Simulation summary

gas-phase reaction cyclo[CH2CH2CH2CH2CHCH] → cyclo[CH2CH2CHCH2CHCH] + H by RPBE//PBE0-D3(BJ) (remark: not checked against measurements) -> ΔH_rxn at 298 K 379.1 kJ/mol